Computed values

Formula & Space group & Case & Method & Theoretical smallest direct gap [eV] \\
\hline
trigonal AlBNP & P3m1, No. 156 & -3% [11̄00] uniaxial strain & GGA-PBEsol & 1.065 \\